* zinc-blende Ge0.5Si0.5, Cr-on-Ge substitution (Cr(Ge)), ordered supercell, q = 0, 2 unpaired spins: r2SCAN + T-matrix and Boltzmann transport (remark: this method missed its lab check; leaves out scattering by the defect's spin or reorientation; the real, disordered material conducts heat much less well) critical defect density n_c for a 10% loss of lattice thermal conductivity (LTC) at room temperature 5.2e+18 per cm³, critical defect density n_c for a 50% loss of lattice thermal conductivity (LTC) at room temperature 7e+19 per cm³
* Ge (Fd-3m): DFT-r2SCAN unit cell dimension a 5.681 Å
* amorphous indium gallium zinc oxide with an atomic ratio of In:Ga:Zn = 2:3:1, O atom (bonded to 2 Ga and 1 Zn at 1.83 to 2.06 Å), sample 1, generated by quenching, no defect introduced: HSE06 on r2SCAN geometries (remark: such values missed their lab check; a learned potential made the glass) ¹⁷O QCC (C_Q) 5.79 MHz
* amorphous HfO2 with 6.7 OH/nm², reaction OH* + CF3COOH → O2CCF3* + H2O, 1.19 nm² periodic slab, gas held at 10 Pa: transition-state theory on rev-vdW-DF2//r2SCAN+rVV10 (remark: this method missed its lab check on sticking probabilities; an upper limit; no saddle was found; one patch of a glass that a learned potential made; with estimated vibrations) lg of the reactive collision probability at the surface at 250 °C 0.0